{"compound": "amorphous phase of In-Ga-Zn-O with 1:4:1 cation stoichiometry", "system": "Ga atom (bonded to 5 O at 1.85 to 2.04 Å), pristine structure from quench run 2", "method": "r2SCAN", "remark": "such values missed their lab check; a learned potential made the glass", "quadrupole coupling C_Q of ⁷¹Ga [MHz]": -8.9, "field-gradient asymmetry η": 0.30}
{"compound": "bare Mo(110) versus amorphous HfO2 with 6.7 OH per nm²", "system": "initial uptake of MoCl5 after the inhibitor 3-hexyne (100 Pa; a full layer wherever it stays), precursor at 10 Pa", "method": "transition-state theory on rev-vdW-DF2//r²SCAN+rVV10 (no better than guessing on published processes)", "remark": "this method missed its lab check on sticking probabilities; first steps on ideal surfaces, not a film's selectivity; one patch of a glass that a learned potential made; the limits are for a further step that takes 1 s or no time; this approach missed its lab check on selectivity; uptake on HfO2 may be too high; uptake on Mo(110) is rough", "lower limit of log10 of the uptake rate on Mo(110) over that on HfO2 (250 °C)": -3.0, "lower limit of log10 of the uptake rate on Mo(110) over that on HfO2 (400 °C)": -6.3, "lower limit of log10 of the uptake rate on Mo(110) over that on HfO2 (550 °C)": -8.5, "upper limit of log10 of the uptake rate on Mo(110) over that on HfO2 (250 °C)": -0.1, "upper limit of log10 of the uptake rate on Mo(110) over that on HfO2 (400 °C)": -0.8, "upper limit of log10 of the uptake rate on Mo(110) over that on HfO2 (550 °C)": -1.4}
{"compound": "Cu(110) surface carrying 11.2 adsorbed bromine atoms per nm², with no termination before adsorption", "system": "0.72 nm^2 surface supercell", "method": "r²SCAN+rVV10", "remark": "a rebuilt layer, which a real surface needn't reach", "mean Bader charge (added Br bonded to 2 Cu) [e]": -0.45, "mean Br-Cu bond length (added Br bonded to 2 Cu) [Å]": 2.355}
{"compound": "reaction MoO2Cl2* + Al* → MoO2Cl* + AlCl* on the Mo(321) surface", "method": "harmonic transition-state theory on optB88-vdW//rev-vdW-DF2", "remark": "the same calculation in rev-vdW-DF2 missed its lab check on barriers; the barrier may be too low, as DFT didn't follow the whole path", "log10 of the forward rate constant in s⁻¹ (200 °C, per site at unit coverages)": 6.9, "log10 of the forward rate constant in s⁻¹ (300 °C, per site at unit coverages)": 8.0, "log10 of the forward rate constant in s⁻¹ (400 °C, per site at unit coverages)": 8.8, "log10 of the backward rate constant in s⁻¹ (300 °C, per site at unit coverages)": 6.0}
{"compound": "RuAl (ruthenium aluminide)", "space_group": "Pm-3m", "system": "interstitial B, p(B2H6) = p(H2) = 1 bar, assuming no compound formation", "method": "r²SCAN+rVV10 on rescaled r²SCAN geometries", "remark": "not checked against measurements; beyond the dilute limit, so only a formal value", "log10 of the solubility in B atoms per host atom (400 °C)": -0.4, "log10 of the solubility in B atoms per host atom (800 °C)": 1.8}
{"compound": "amorphous phase of In-Ga-Zn-O with 10:1:1 cation stoichiometry", "system": "O atom (neighbours Zn at 1.93 Å (which has 4 O), In at 2.01 Å (4 O), In at 2.08 Å (6 O)), quenched structure 4, no defects, broadening of 1 eV, energy axis shifted so the ZnO peak matches experiment", "method": "r²SCAN with half a core hole", "remark": "such values missed their lab check; a learned potential made the glass", "onset of the O K-edge absorption (where the cross-section reaches 0.25 Mb) [eV]": 531.32, "centroid of the O K-edge absorption (over 528 to 548 eV) [eV]": 538.64, "peak energy of the O K-edge absorption (1st of 4 peaks) [eV]": 534.1, "peak energy of the O K-edge absorption (2nd of 4 peaks) [eV]": 535.6, "peak energy of the O K-edge absorption (3rd of 4 peaks) [eV]": 538.1, "peak energy of the O K-edge absorption (4th of 4 peaks) [eV]": 542.5}
{"compound": "3R-MoS2", "space_group": "R3m", "system": "Na on Mo's site", "method": "r²SCAN+rVV10 with HSE06 band edges", "remark": "such peaks were too low in GaN", "emission peak if radiative (hole capture at charge -2) [eV]": 0.82}
{"compound": "Ag interstitial in a-TiSi", "system": "initially placed in the largest voids and relaxed, averaged over sites", "method": "r2SCAN", "remark": "this method missed its lab check; a learned potential made the glass; other atoms move most in some hops; single hops understate the barrier to diffusion", "barrier of the easiest single hop [eV]": 0.98, "solution energy at the easiest hop's saddle (against bulk Ag) [eV]": 2.22}
{"compound": "amorphous HfO2 with 6.7 F per nm²", "system": "C atom (in C2H3O2; bonded to 3 H and C) of reacted acetic acid (split into C2H3O2 (on Hf) and H (on O)), coverage 0.84 per nm²", "method": "r²SCAN on r²SCAN+rVV10 geometries", "remark": "one small patch, and a learned potential made the glass; the surface is metastable, as it has a lower form; other products may be lower", "Bader charge of C (ground state) [e]": 0.02, "Bader charge of C (with the core hole, counting its charge) [e]": -1.11, "adsorbate's gain of Bader electrons with the core hole (which overstates the charge transfer)": 0.13}
{"compound": "reaction Al(N(CH3)2)(Cp)* → Al(Cp)* + N(CH3)2* on Al-terminated γ-TiAl(110)", "method": "rev-vdW-DF2", "Al-N distance in the transition state (breaking bond) [Å]": 3.33, "magnitude of the transition state's imaginary frequency (rigid slab) [cm-1]": 98, "net Bader charge on the adsorbate in the transition state [e]": -1.12, "zero-point correction to the forward barrier [eV]": -0.04}
{"compound": "(Mg, Hf)-codoped GaN in the rocksalt structure (4.17% and 4.17% of cation sites, respectively)", "system": "stress-free, Ga44Mg2Hf2N48 SQS supercell, one configuration", "method": "HSE06 on r²SCAN+rVV10 geometries", "remark": "this method missed its lab check", "calculated band gap (counting any defect levels) [eV]": 2.01}
{"compound": "PF2O* → PF2* + O* on Ru(0001)", "method": "optB88-vdW//rev-vdW-DF2", "remark": "not checked against measurements", "reaction energy (each species adsorbed separately) [eV]": -0.27}